Computed values

- anatase-type ZrO2 in I41/amd: rev-vdW-DF2 (remark: doubtful) hole mass (harmonic mean over directions) 1.835 m_e
- AlB2P3 in P3m1, No. 156: PBE (remark: doubtful: the gap is so narrow that the bands may be inverted) hole mass (harmonic mean over directions) 0.363 m_e
- SnZnS2 in P-6m2, No. 187, at 1 GPa: LDA (remark: doubtful: the gap is so narrow that the bands may be inverted) hole mass (harmonic mean over directions) 1.048 m_e
- InAl3N4 in P3m1, No. 156, -1% biaxial strain in the (0001) plane: PBEsol hole mass (harmonic mean over directions) 0.768 m_e, energy relative to the unstrained cell 2.866 meV/atom, mean in-plane stress, positive in tension -3.852 GPa
- LiScF4 in R-3m, No. 166: rSCAN (remark: doubtful) hole mass (harmonic mean over directions) 2.550 m_e
- TaSbV2O10 in P4, No. 75: PBEsol (remark: doubtful) hole mass (harmonic mean over directions) 1.959 m_e
- Ga5AlAs6 in P31m, No. 157: LDA hole mass (harmonic mean over directions) 0.113 m_e
- InGa4P3As2 in R3m, No. 160, +2% biaxial strain in the (10-10) plane: PBEsol hole mass (harmonic mean over directions) 0.107 m_e, energy relative to the unstrained cell 7.930 meV/atom, mean in-plane stress, positive in tension 2.894 GPa
- ScInGa2O6 in Cm, No. 8: WC (remark: doubtful) hole mass (harmonic mean over directions) 0.954 m_e
- Sc2InAlN4 in P4/mmm: PBE hole mass (harmonic mean over directions) 0.301 m_e
- GeSi3O8 in C2, No. 5: r2SCAN hole mass (harmonic mean over directions) 2.417 m_e
- Sn2AsF in Pmn2_1, No. 31: GLLB-SC (remark: doubtful) hole mass (harmonic mean over directions) 0.509 m_e